Computed values

[HSE06 on r2SCAN+rVV10 geometries] polar orthorhombic Pca2₁ ZrO2 with La on an Zr site paired with a vacant O site at the 180° domain wall on (100), with the tetragonal pattern reversed and the polar layers in register, charge +1, defect at (0, 0, 0) and (0.25, -0.25, -0.25) of the non-polar parent's cell, 3-fold O site, one defect per 51 Å² of wall, wall moving with oxygen crossing the cation plane (remark: not checked against measurements): domain-wall propagation barrier in the absence of the defect, at equal wall area = 0.079 eV
[r2SCAN (VASP)] metallic silver (space group Fm-3m), N in an interstitial site at the intrinsic (111) stacking fault (remark: not checked against measurements): segregation energy at the lowest-energy site in the fault (negative = bound) = -0.192 eV
[HSE06 on r2SCAN geometries] amorphous In-Ga-Zn oxide (In:Ga:Zn = 3:1:2), Zn atom (bonded to 4 O; 2.83 Å from the defect) at interstitial H (charge +1; as a hydroxyl; nearest metals Zn at 2.2 Å, Ga at 2.5 Å, Ga at 2.8 Å, Zn at 2.8 Å and In at 3.0 Å) (remark: such values missed their lab check; a learned potential made the glass): zinc-67 quadrupolar coupling C_Q = 16.4 MHz
[RPBE//rev-vdW-DF2] Br16 Ti7 (space group Pnnm) (remark: not checked against measurements; has imaginary modes; open d shells are described poorly without a U): Gibbs formation energy at 200 °C under 1 bar Br2, from solid Ti, harmonic phonons = -0.814 eV per atom, Gibbs formation energy at 300 °C under 1 bar Br2, from solid Ti, harmonic phonons = -0.757 eV per atom, Gibbs formation energy at 400 °C under 1 bar Br2, from solid Ti, harmonic phonons = -0.700 eV per atom
[rev-vdW-DF2 with HSE06 band edges] monoclinic zirconium(IV) oxide (space group P21/c), Co interstitial, with the pure elements as reservoirs (remark: a lower state may be missing; not checked against measurements): formation energy with the Fermi level at midgap = 1.91 eV, most stable charge state with the Fermi level at midgap = 2 e
[optB88-vdW//rev-vdW-DF2] CHNC* → CH* + CN* on Ru(10-11) (remark: the same calculation in rev-vdW-DF2 missed its lab check): activation energy from the adsorbed reactant = 0.32 eV
[r2SCAN-D4//ωB97X-D3(BJ)] gas-phase dissociative ionization e⁻ + AlMe(iBu) → Al(iBu)⁺ + CH3 + 2 e⁻ (remark: not checked against measurements): thermodynamic threshold energy at 0 K = 9.03 eV
[rev-vdW-DF2] Cu_2 on Si(100)-(2×1) fully terminated by H at one H per dimer atom, lowest form found, unreacted with the surface (remark: the same calculation in r2SCAN+rVV10 missed its lab check): energy per atom relative to the bulk metal = 1.41 eV, E_b/n relative to isolated gas-phase atoms (positive = bound) = 2.19 eV
[r2SCAN+rVV10] 4H-SiC(0001) with each outermost Si atom capped by a single OH, RuO4 adsorbed, 0.98 nm² cell (remark: an electron probably moves on adsorption; on the hexagonally stacked one of this polytype's two terraces): adsorption-induced change in cell dipole moment, positive with the positive end outward = -0.02 e Å, zero-point vibrational energy correction to E_ads = 0.01 eV, ΔS_ads (harmonic, 250 °C, 1 bar) = -137 J/(mol K)
[transition-state theory on rev-vdW-DF2//r2SCAN+rVV10 (no better than guessing on published processes)] pristine W(110) compared with an amorphous Si3N4 surface carrying 4.3 NH2 and 4.3 NH groups per nm², initial uptake of MoCl5 after the inhibitor C6H6 (100 Pa; a layer with a one-molecule gap in each cell wherever it stays), precursor at 10 Pa (remark: this method missed its lab check on sticking probabilities; first steps on ideal surfaces, not a film's selectivity; one patch of a glass that a learned potential made; the slab has a lower form; this approach missed its lab check on selectivity; uptake on Si3N4 may be too high; uptake on W(110) may be too high): log10 of the relative uptake rate on W(110) versus Si3N4 at 250 °C = 0.0, log10 of the relative uptake rate on W(110) versus Si3N4 at 400 °C = 0.5
[PBE0-D3(BJ)] gaseous Mn(iPrCp)2 (remark: a ground state's spin is unsure): molecular dipole moment = 0.79 D, highest occupied molecular orbital eigenvalue, ε_HOMO = -5.18 eV, calculated energy difference between the LUMO and the HOMO = 4.13 eV, ZPE correction to the electronic energy = 888.4 kJ mol⁻¹, standard absolute molar entropy, 298 K = 544 J/(mol K), ω of the strongest IR band (harmonic) = 3044 cm⁻¹
[transition-state theory on HSE06-D3(BJ)//r2SCAN+rVV10] Si(001)-(2×1) with no spectator adsorbates around the reaction site, reaction SiH2Cl* → SiH2* + Cl* (decomposition of an adsorbed fragment; the group's Cl moves to a surface Si atom that is three or more bonds from its site, and its Si atom bonds to a surface Si atom that is two bonds from its site) at the two atoms of one dimer (Si-SiH2Cl and Ge-Cl), 2.36 nm² cell (remark: r2SCAN+rVV10 missed its lab check on barriers; a lower path may exist; a state with two lone dangling bonds may have a lower, spin-polarized form): log10[k(400 °C)/s⁻¹] = 7.1, log10[k(600 °C)/s⁻¹] = 8.2, log10[k(800 °C)/s⁻¹] = 8.9, log10[k(1000 °C)/s⁻¹] = 9.3
[PBEsol on HSE06 geometries] gallium mononitride, Fe-on-Ga substitution paired with the N vacancy, charge +3, spin 5/2, about C3v symmetry, nucleus: Ga with 4 N at 1.91 to 2.00 Å and 1 Fe at 2.71 Å, 2.71 Å from the atom with the most spin, mean of 3 alike (remark: the isotropic part lacks core polarization): isotropic hf interaction constant a of ⁶⁹Ga = 6.00 MHz, b(⁶⁹Ga) (axial hf term, A∥ = a + 2b) = 1.33 MHz
[r2SCAN+rVV10] AlMe3 adsorbed on fluorinated rutile TiO2(110), with 5.2 terminal F and 5.2 bridging F per nm², coverage 0.87 per nm², intact (remark: the gap nearly closes, so it's sensitive to the cell and method; the surface is metastable, as it has a lower form; at best metastable, as a reacted form is lower in r2SCAN+rVV10): Bader charge on the adsorbate (net, positive for electron loss) = 0.17 e, shift in the local vacuum level above the surface upon adsorption = -0.38 eV
[r2SCAN+rVV10] O2 adsorbed on hydroxylated wurtzite ZnO(10-10), with 3.0 terminal OH, 3.0 bridging OH and 3.0 H2O per nm², coverage 0.75 per nm², intact (remark: not checked against measurements): binding energy to the surface (negative if bound) = -0.19 eV
[detailed balance with unit sticking on r2SCAN+rVV10//rev-vdW-DF2] Al(CH3O)I2 adsorbed on Al-terminated Al3Ta(110) (remark: the same calculation in rev-vdW-DF2 missed its lab check on binding energies): log10 of the desorption rate constant in s⁻¹ at 200 °C = -15.4, log10 of the desorption rate constant in s⁻¹ at 300 °C = -9.6, log10 of the desorption rate constant in s⁻¹ at 400 °C = -5.5